DFT results

Nb2Zn (I4/mcm) by r2SCAN meta-GGA => volume 16.7 Å³ per atom